Simulation summary

With PET-MAD-S 1.6 (machine-learned potential), we obtain for AgSb3 (No. 221) a volume of 25.1 Å³/atom. With PBE, we obtain for AlScO3 (Pm-3m) a lowest optical phonon at the zone centre (negative if imaginary) of -263.7 cm⁻¹. With PBEsol, we obtain for Sc2AlN3 (No. 71) (remark: without LO-TO splitting) a highest zone-center phonon of 624 cm-1. Calculations on AlBa2NbO6 (No. 123) with PBEsol (remark: doubtful) yield a hole mass (harmonic mean over directions) of 1.454 m_e.